{"compound": "Ba2PbSrO4", "space_group": "P4/mmm, #123", "method": "HSE", "remark": "doubtful: the cell and its end members may not have kept one structure", "energy of mixing from Ba3SrO4 and Pb3SrO4 in the Pm-3m structure [meV/atom]": -14.05}